Computed values

* alpha-quartz GeO$_{2}$ [P3$_{1}$21, No. 152], Ir$_{Ge}$ defect: DD-RSH-CAM (remark: this charge state isn't settled) d$_{min}$(Ir–O), q = 0 1.87 Å, distance of the Ir atom from the lattice site, charge 0 0.08 Å, d$_{min}$(Ir–O), q = -1 1.95 Å, distance of the Ir atom from the lattice site, charge -1 0.10 Å, d$_{min}$(Ir–O), q = -3 1.88 Å, distance of the Ir atom from the lattice site, charge -3 0.68 Å
* B-Nb2O5 [C2/c], Ir on Nb's site: DFT (r2SCAN) d$_{min}$(Ir–O), q = +4 1.78 Å, distance of the Ir atom from the lattice site, charge +4 0.22 Å, d$_{min}$(Ir–O), q = +3 1.81 Å, distance of the Ir atom from the lattice site, charge +3 0.21 Å, d$_{min}$(Ir–O), q = +2 1.80 Å, distance of the Ir atom from the lattice site, charge +2 0.19 Å